Within r2SCAN meta-GGA, a Cs substitutional on K (site 1 of 2) in RbK2BiI6 (R3) (site fraction 1/8) is found to have an energy of substitution of -0.15 eV.